Simulation summary

## orthorhombic ZnYCsSe<sub>3</sub> in Cmcm, no. 63
PBE0 results
calculated smallest direct gap: 3.80 eV
measured: optical gap = 2.29 eV (orthorhombic, (001) face)

## monoclinic LuCd<sub>4</sub>O<sub>10</sub>B<sub>3</sub> in Cm, no. 8
PBE0 results
calculated smallest direct gap: 4.58 eV

## cubic ruthenium diselenide in Pa-3, no. 205, structure relaxed at the r²SCAN level
HISS results
calculated smallest direct gap: 1.74 eV

## orthorhombic VNa<sub>3</sub>B<sub>6</sub>O<sub>13</sub> in P2<sub>1</sub>2<sub>1</sub>2<sub>1</sub>, no. 19
hybrid DFT (HSE06) results
remark: it relaxed far from the starting structure
calculated smallest direct gap: 5.40 eV